Simulation summary

[DD-PBE0 on HSE06 geometries] α-Al2O3 [R-3c], Hf on Al's site next to Hf on Al's site, charge -1, spin 1/2, about Ci symmetry, nucleus: O with 3 Al at 1.83 to 1.97 Å and 1 Hf at 2.07 Å, 2.07 Å from the atom with the most spin, mean of 2 alike: isotropic ¹⁷O hyperfine coupling a = -1.51 MHz, axial ¹⁷O hyperfine coupling b (A∥ = a + 2b) = -3.12 MHz, quadrupole coupling eQVzz/h of ¹⁷O = 2.66 MHz, net spin on the atom (in its Voronoi cell) = 0.040 electrons
[r²SCAN on HSE06 geometries] monoclinic ZrO2 [P21/c], Os on Zr's site, charge 0, spin 1, about C1 symmetry, nucleus: O with 1 Os at 2.04 Å and 2 Zr at 2.11 to 2.18 Å, 2.04 Å from the atom with the most spin (remark: in a test radical the isotropic part was over 25% off the all-electron value): isotropic ¹⁷O hyperfine coupling a = -3.96 MHz, axial ¹⁷O hyperfine coupling b (A∥ = a + 2b) = -4.81 MHz
[HSE06] baddeleyite-type hafnia, Li-Sc pair (Li(i)–Sc(Hf)), charge +1, spin 1/2, about C1 symmetry, nucleus: O with 1 Li at 2.07 Å, 2 Hf at 2.08 to 2.16 Å and 1 Sc at 2.10 Å, 2.62 Å from the atom with the most spin: isotropic ¹⁷O hyperfine coupling a = -15.8 MHz, axial ¹⁷O hyperfine coupling b (A∥ = a + 2b) = -13.9 MHz, quadrupole coupling eQVzz/h of ¹⁷O = -2.06 MHz, field-gradient asymmetry η = 0.50, net spin on the atom (in its Voronoi cell) = 0.082 electrons, net s spin on the atom (in its PAW sphere) = 0.003 electrons